DFT results

Q: What does HSE06 give for TiRhCoZn (F-43m, no. 216) (remark: without LO-TO splitting)?
A: The highest optical phonon frequency at Γ is 258 cm⁻¹.

Task: estimate the HSE06+D3(BJ) result for C3H9In (P42/n, no. 86) (at 1.5 GPa) (remark: without LO-TO splitting).
Answer: highest optical phonon frequency at Γ 3211 cm⁻¹

Q: What does r²SCAN+D3(BJ) give for Ag2UO4 (Cmmm) (remark: without LO-TO splitting)?
A: The highest optical phonon frequency at Γ is 621 cm⁻¹.

Task: estimate the PET-OMat-S (machine-learned potential) result for Ti2SiGe (C2/m, no. 12) (remark: without LO-TO splitting).
Answer: highest optical phonon frequency at Γ 368 cm⁻¹

Q: What does rVV10 give for C16H10ZnN4O2 (P-1, no. 2) (remark: without LO-TO splitting)?
A: The highest optical phonon frequency at Γ is 3123 cm⁻¹.

Task: estimate the MACE-MPA-0 (machine-learned potential) result for Fe4CoAl2 (R-3m) (remark: without LO-TO splitting).
Answer: highest optical phonon frequency at Γ 314 cm⁻¹

Task: estimate the PET-OMat-S (machine-learned potential) result for AgAuSn (F-43m, no. 216) (remark: without LO-TO splitting).
Answer: highest optical phonon frequency at Γ 121 cm⁻¹

Q: What does PBEsol give for WNiCoCu (F-43m) (remark: without LO-TO splitting)?
A: The highest optical phonon frequency at Γ is 250 cm⁻¹.